Calculated properties

tetragonal Fe2Co3Ni3 intermetallic (P-4m2) | revPBE | density of states within about 0.4 eV of the Fermi level 0.852 states/eV per atom | spin polarisation near the Fermi level -57.73 % | largest spin moment on one atom 2.797 μB
orthorhombic W4Ni3 intermetallic (Fmm2), W-site Mn (site 4 of 4), 6.25% Mn doping | r2SCAN | density of states within about 0.4 eV of the Fermi level 0.769 states/eV per atom | spin polarisation near the Fermi level 1.48 % | net spin moment of the cell 3.192 μB | largest spin moment on one atom 3.151 μB
ε-Ag3Sn (Pmmn) | RPBE | density of states within about 0.4 eV of the Fermi level 0.271 states/eV per atom
trigonal Ga3PAsSb (P3m1), Sb-site Bi, sublattice concentration 1/4 | PBEsol | density of states within about 0.4 eV of the Fermi level 0.069 states/eV per atom
FeB-type TiSi (Pnma) | PBE | density of states within about 0.4 eV of the Fermi level 0.384 states/eV per atom
HfTiSi2 (P21/m), Al substituting for Si (next to 4 Hf, 2 Si and 3 Ti), 25% Al | PBE | density of states within about 0.4 eV of the Fermi level 0.452 states/eV per atom
rhombohedral Mg2Cu3Zn intermetallic (R-3m), neutral Cu vacancy, supercell size: 24 atoms | PBE (remark: doubtful: the average over energy may be far from the value at the Fermi level itself, and can even change the other way) | density of states within about 0.4 eV of the Fermi level 0.383 states/eV per atom
SnGe (Pm), P substituting for Ge (next to 2 Ge and 2 Sn), 25% P | PBEsol | density of states within about 0.4 eV of the Fermi level 0.194 states/eV per atom